First-principles data

Crystal; Symmetry; Theory; Volume [Å³/atom]
Rb2GaPu3O12; C2/m; DFT-r2SCAN; 16.9
MgMo6Te6; C2/m; r²SCAN+rVV10; 25.3
Cs2NaMn(CN)6; P21/c; DFT-r2SCAN; 20.0
CuZn2SeO6; C2/c; DFT-r2SCAN; 10.6
Ba5Ca; C2/m; DFT-r2SCAN; 63.3
ZrCoRhSi2; I-4m2; DFT-r2SCAN; 14.3
RbRe3Cl10; C2/m; r²SCAN+rVV10; 25.2
Sc4TiPd5; P4/mmm; DFT-r2SCAN; 17.5